amorphous InGaZnO_x (In/Ga/Zn molar ratio 1/4/1), In atom (with a share of the trapped electrons; neighbours O at 2.05, 2.14, 2.34 and 2.41 Å; nearest metal Ga at 2.78 Å; 1.84 Å from the defect) at an O vacancy (charge 0; the missing O was bonded to 3 In and 1 Ga; nearest metals Ga at 1.6 Å, In at 1.8 Å, In at 2.6 Å, In at 2.7 Å and Ga at 3.2 Å); r²SCAN ΔSCF (remark: not checked against measurements; a learned potential made the glass); In 3d XPS binding energy shift vs. the mean over In atoms in the defect-free film: 0.13 eV
amorphous InGaZnO_x (In/Ga/Zn molar ratio 1/3/6), O atom (neighbours Ga at 1.84 Å (which has 4 O), Zn at 1.96 Å (3 O), Zn at 2.09 Å (5 O), Zn at 2.23 Å (4 O); 2.83 Å from the defect) at an O vacancy holding one H (charge +1; as H on metal; the missing O was bonded to 1 Ga and 3 Zn; nearest metals Ga at 1.8 Å, Zn at 2.0 Å, Zn at 2.3 Å, Zn at 2.8 Å and Ga at 3.4 Å); HSE06 ΔSCF on r²SCAN geometries (remark: not checked against measurements; a learned potential made the glass; without the cell's charged background, about 0.2 eV higher per unit of positive charge); O 1s XPS binding energy shift vs. the mean over O atoms in the defect-free film: 0.01 eV
reaction Co(CH2CHCH2)(CO)3(g) + 2 SiH3N(CH3)2(g) → CoSi2(s) + 5/2 C2H2(g) + 2 HCN(g) + 3 CO(g) + 8 H2(g); RPBE//rev-vdW-DF2 (remark: this method missed its lab check, putting depositions too far uphill); reaction energy (electronic): 10.76 eV; Gibbs reaction energy at 200 °C, all gases at 1 bar each: 1.24 eV; Gibbs reaction energy at 300 °C, all gases at 1 bar each: -0.40 eV; Gibbs reaction energy at 400 °C, all gases at 1 bar each: -2.05 eV
the second transition state in the aqueous cleavage of the Si-O bond of SiH(CH3)2-OSiH3 (a cluster model of a silylated oxide or low-k film) by HF, 3 further explicit waters, etchant at 1 mol/L, associative path; at this point: Si-O breaks and 2 H transfers; B3LYP-D4/C-PCM; Si–O distance to the leaving group: 2.087 Å; imaginary frequency magnitude: 282 cm^-1